{"compound": "Ta₄Pt₂C", "space_group": "Fd-3m, #227", "method": "DFT-r2SCAN", "Ta 5d projected DOS at the Fermi level (states/eV per Ta atom)": 0.86, "Pt 5d projected DOS at the Fermi level (states/eV per Pt atom)": 0.35, "C 2p projected DOS at the Fermi level (states/eV per C atom)": 0.060}
{"compound": "ScZr₅Ir₆", "space_group": "C2/m, #12", "method": "DFT-r2SCAN", "Sc 3d projected DOS at the Fermi level (states/eV per Sc atom)": 0.27, "Zr 4d projected DOS at the Fermi level (states/eV per Zr atom)": 0.69, "Ir 5d projected DOS at the Fermi level (states/eV per Ir atom)": 0.41}